Simulation summary

We ran hybrid DFT (HSE06) on a near-interface V_O–S defect in the o-Hf0.5Zr0.5O2(100)/a-SiO2 stack (0.7 Å into the orthorhombic Hf0.5Zr0.5O2 from interface 1) (remark: one site in one model; this method missed its lab check) and found that its (+2/0) charge transition level above the VBM of orthorhombic Hf0.5Zr0.5O2 is 2.54 eV.